Calculated properties

compound, space group, functional, result
AgF6MgNi, C2/c, r2SCAN+U, magnetisation 0.11 T
AgCu7, R-3m, r2SCAN, formation energy 0.07 eV/atom
LiMo3O16P3, P-1, r2SCAN+U, mean Bader charge (Li) 0.94 e; mean Bader charge (Mo) 2.75 e; mean Bader charge (P) 3.90 e; mean Bader charge (O) -1.31 e
C20H12N2O4Pb, P-1, r2SCAN+rVV10, mean Bader basin volume (N) 14.2 Å³; mean Bader basin volume (H) 6.5 Å³; mean Bader basin volume (Pb) 24.7 Å³; mean Bader basin volume (C) 10.1 Å³; mean Bader basin volume (O) 16.6 Å³